formula, space group, theory, result
C6H9N5Pd, #2, r²SCAN+rVV10, mean Bader atomic volume of palladium 17.4 Å3; mean Bader atomic volume of carbon 8.8 Å3; mean Bader atomic volume of nitrogen 16.6 Å3; mean Bader atomic volume of hydrogen 5.1 Å3
SrLa2Co, #166, r2SCAN meta-GGA, mean Bader atomic volume of strontium 48.3 Å3; mean Bader atomic volume of lanthanum 37.2 Å3; mean Bader atomic volume of cobalt 26.0 Å3
Ni4Zn, #166, r2SCAN meta-GGA, mean Bader atomic volume of nickel 11.0 Å3; mean Bader atomic volume of zinc 11.0 Å3
SbF3, #40, r²SCAN+rVV10, mean Bader atomic volume of antimony 17.9 Å3; mean Bader atomic volume of fluorine 14.7 Å3
EuHf(AsO4)2, #5, r2SCAN meta-GGA, mean Bader atomic volume of europium 19.5 Å3; mean Bader atomic volume of hafnium 10.0 Å3; mean Bader atomic volume of arsenic 7.9 Å3; mean Bader atomic volume of oxygen 16.2 Å3
Zr3Zn5, #65, r2SCAN meta-GGA, mean Bader atomic volume of zirconium 16.0 Å3; mean Bader atomic volume of zinc 18.2 Å3
LaOI, #129, r²SCAN+rVV10, mean Bader atomic volume of lanthanum 20.1 Å3; mean Bader atomic volume of oxygen 13.4 Å3; mean Bader atomic volume of iodine 45.3 Å3
HfGa2Al, #119, r2SCAN meta-GGA, mean Bader atomic volume of hafnium 15.3 Å3; mean Bader atomic volume of gallium 19.1 Å3; mean Bader atomic volume of aluminum 13.8 Å3
YAu8, #139, r2SCAN meta-GGA, mean Bader atomic volume of yttrium 13.1 Å3; mean Bader atomic volume of gold 19.2 Å3
ZrTiAl, #63, r2SCAN meta-GGA, mean Bader atomic volume of zirconium 18.5 Å3; mean Bader atomic volume of titanium 15.1 Å3; mean Bader atomic volume of aluminum 22.3 Å3
BaGa2SiSe6, #1, r²SCAN+rVV10, mean Bader atomic volume of barium 29.4 Å3; mean Bader atomic volume of gallium 14.2 Å3; mean Bader atomic volume of silicon 8.2 Å3; mean Bader atomic volume of selenium 32.6 Å3
Na2UPu2S6, C2/m, r²SCAN+rVV10, mean Bader atomic volume of sodium 9.4 Å3; mean Bader atomic volume of uranium 19.6 Å3; mean Bader atomic volume of plutonium 20.4 Å3; mean Bader atomic volume of sulfur 32.7 Å3
La6Ge2SiSe3, C2/m, r²SCAN+rVV10, mean Bader atomic volume of lanthanum 23.8 Å3; mean Bader atomic volume of germanium 36.4 Å3; mean Bader atomic volume of silicon 36.3 Å3; mean Bader atomic volume of selenium 34.9 Å3
Sc2Pt3, #43, r2SCAN meta-GGA, mean Bader atomic volume of scandium 10.1 Å3; mean Bader atomic volume of platinum 22.3 Å3
Ca6NiN5, P63/mcm, r2SCAN meta-GGA, mean Bader atomic volume of calcium 13.7 Å3; mean Bader atomic volume of nickel 16.9 Å3; mean Bader atomic volume of nitrogen 20.4 Å3
FrRuCl6, #166, r²SCAN+rVV10, mean Bader atomic volume of francium 43.4 Å3; mean Bader atomic volume of ruthenium 11.8 Å3; mean Bader atomic volume of chlorine 30.1 Å3
Pd4Cu4Au3, Immm, r2SCAN meta-GGA, mean Bader atomic volume of palladium 15.4 Å3; mean Bader atomic volume of copper 11.3 Å3; mean Bader atomic volume of gold 17.4 Å3
InF3, Pnma, r2SCAN meta-GGA, mean Bader atomic volume of indium 10.4 Å3; mean Bader atomic volume of fluorine 11.8 Å3
Sc7Cl10, #12, r2SCAN meta-GGA, mean Bader atomic volume of scandium 15.4 Å3; mean Bader atomic volume of chlorine 30.0 Å3
TiRhZn, #164, r2SCAN meta-GGA, mean Bader atomic volume of titanium 9.6 Å3; mean Bader atomic volume of rhodium 20.3 Å3; mean Bader atomic volume of zinc 13.4 Å3
LaY2Cu2, #127, r2SCAN meta-GGA, mean Bader atomic volume of lanthanum 30.3 Å3; mean Bader atomic volume of yttrium 19.3 Å3; mean Bader atomic volume of copper 26.6 Å3
CuSeS, #10, r2SCAN meta-GGA, mean Bader atomic volume of copper 11.7 Å3; mean Bader atomic volume of selenium 22.2 Å3; mean Bader atomic volume of sulfur 20.3 Å3
Zr2PdCu, #123, r2SCAN meta-GGA, mean Bader atomic volume of zirconium 15.2 Å3; mean Bader atomic volume of palladium 23.0 Å3; mean Bader atomic volume of copper 18.6 Å3
Li2Pd3Al, #164, r2SCAN meta-GGA, mean Bader atomic volume of lithium 2.9 Å3; mean Bader atomic volume of palladium 22.2 Å3; mean Bader atomic volume of aluminum 6.6 Å3
Ba8RhPt2Au, #10, r2SCAN meta-GGA, mean Bader atomic volume of barium 41.7 Å3; mean Bader atomic volume of rhodium 47.8 Å3; mean Bader atomic volume of platinum 48.3 Å3; mean Bader atomic volume of gold 52.1 Å3
Sc5AuGa4, P4/mmm, r2SCAN meta-GGA, mean Bader atomic volume of scandium 12.0 Å3; mean Bader atomic volume of gold 27.9 Å3; mean Bader atomic volume of gallium 25.1 Å3
Y8NiGa2, #12, r2SCAN meta-GGA, mean Bader atomic volume of yttrium 22.7 Å3; mean Bader atomic volume of nickel 35.9 Å3; mean Bader atomic volume of gallium 37.4 Å3
CaLa2Bi2, P4/mbm, r²SCAN+rVV10, mean Bader atomic volume of calcium 17.9 Å3; mean Bader atomic volume of lanthanum 27.8 Å3; mean Bader atomic volume of bismuth 44.5 Å3
Hf3Pt12Cu, #123, r2SCAN meta-GGA, mean Bader atomic volume of hafnium 11.3 Å3; mean Bader atomic volume of platinum 17.2 Å3; mean Bader atomic volume of copper 10.4 Å3
Cs2Ca3(SO4)4, P21/c, r2SCAN meta-GGA, mean Bader atomic volume of cesium 37.0 Å3; mean Bader atomic volume of calcium 12.2 Å3; mean Bader atomic volume of sulfur 3.5 Å3; mean Bader atomic volume of oxygen 17.1 Å3
LaAuCd, #189, r2SCAN meta-GGA, mean Bader atomic volume of lanthanum 23.1 Å3; mean Bader atomic volume of gold 28.8 Å3; mean Bader atomic volume of cadmium 23.7 Å3
YMn4Ge6, #121, r2SCAN meta-GGA, mean Bader atomic volume of yttrium 15.8 Å3; mean Bader atomic volume of manganese 12.2 Å3; mean Bader atomic volume of germanium 19.8 Å3